At the DFT (r2SCAN) level, TaNbSi2C4 (space group P3m1) (-4.5% biaxial strain in the (10-10) plane) shows a strain energy per atom of 73.96 meV/atom and a mean in-plane stress (negative in compression) of -22.47 GPa.